RhZnSn in F-43m, (110) surface, 10.7 Å film
functional: HISS
remark: doubtful
average DOS within approximately ±0.2 eV of the Fermi level: 0.377 states/eV per atom

CuAl5 in P4/mmm, (101) surface, 8.2 Å film
functional: HSE06
average DOS within approximately ±0.2 eV of the Fermi level: 0.356 states/eV per atom

Y3ZnGa2, (110) film, about 10 Å thick, with Al for the outermost Ga
functional: r2SCAN
average DOS within approximately ±0.2 eV of the Fermi level: 0.662 states/eV per atom

(100)-oriented Ir2BaAs2 surface in I4/mmm, film 8.1 angstroms in thickness
functional: r2SCAN+D3(BJ)-ATM+SOC
average DOS within approximately ±0.2 eV of the Fermi level: 0.328 states/eV per atom

(001)-oriented PtZrGe surface in Pnma, film 15.3 angstroms in thickness
functional: optB86b-vdW
average DOS within approximately ±0.2 eV of the Fermi level: 0.467 states/eV per atom

(100)-oriented CoCeGe3 surface in I4mm, film 4.3 angstroms in thickness
functional: PBEsol
average DOS within approximately ±0.2 eV of the Fermi level: 1.264 states/eV per atom

CrRaS2 in P4/nmm
functional: PBEsol
average DOS within approximately ±0.2 eV of the Fermi level: 0.142 states/eV per atom
spin polarization near the Fermi level: 71.49 %
Hill-averaged shear modulus GH: 29.81 GPa
modulus of elasticity (Hill average): 76.02 GPa
single-crystal elastic constant C11: 112.7 GPa
single-crystal elastic constant C12: 53.90 GPa

(11-20)-oriented SnInSc4C2 surface in P-6m2, film 5.0 angstroms in thickness
functional: r2SCAN
remark: doubtful
average DOS within approximately ±0.2 eV of the Fermi level: 0.242 states/eV per atom